* BaPb₂Te₃ [P3̄m1], (0001) biaxial strain, ε_∥ = +1%, ε_⊥ = 0: HSE06 hybrid DFT calculated smallest valence-to-conduction band gap at the same k-point 1.794 eV, median optical transition energy E_med 3.532 eV
* CsSe3 [P-1]: HSE06 hybrid DFT calculated smallest valence-to-conduction band gap at the same k-point 1.607 eV
* calcium orthogermanate [P2₁/c]: HSE06 hybrid DFT calculated smallest valence-to-conduction band gap at the same k-point 5.521 eV
* AgNCO [P2₁/m], at 3 GPa: HSE06+D3 calculated smallest valence-to-conduction band gap at the same k-point 4.645 eV
* C2N4O4Se3 [C2/c]: HSE06+D3 calculated smallest valence-to-conduction band gap at the same k-point 2.061 eV
* mercuric chloride [Pnma], biaxial ε_∥ = +3%, (100) plane: RS-DDH calculated smallest valence-to-conduction band gap at the same k-point 5.593 eV [lab value: unstrained HgCl2 (Pnma): band gap = 4.4 eV]
* Cu₄Zn₂SiGeS₈ [C2], under uniaxial strain of +3% in the [010] direction, other dimensions fixed: BEEF-vdW calculated smallest valence-to-conduction band gap at the same k-point 1.003 eV
* NaNCO [R3m], biaxial ε_∥ = -1.2%, (0001) plane: GW (G0W0@PBE) calculated smallest valence-to-conduction band gap at the same k-point 7.855 eV
* InB₃N₄ [Cm]: HSE06 hybrid DFT calculated smallest valence-to-conduction band gap at the same k-point 1.441 eV
* SrZnGe₂O₆ [R3̄]: HSE06 hybrid DFT calculated smallest valence-to-conduction band gap at the same k-point 5.029 eV, direction-averaged hole mass m_h (harmonic mean) 1.997 mₑ, G_VRH 56.39 GPa, Young's modulus (Voigt–Reuss–Hill average) 145.8 GPa, C11 284.3 GPa, C12 100.0 GPa
* Zn3SSeTe [Imm2]: HSE06@PBE calculated smallest valence-to-conduction band gap at the same k-point 1.986 eV
* Mg₂HfGeO₆ [R3], [0001] axis strained uniaxially by +3.6%: HSE06 hybrid DFT calculated smallest valence-to-conduction band gap at the same k-point 5.800 eV, direction-averaged hole mass m_h (harmonic mean) 1.437 mₑ, E(ε) − E(0) 9.185 meV atom⁻¹, uniaxial stress σ (positive in tension) 8.085 GPa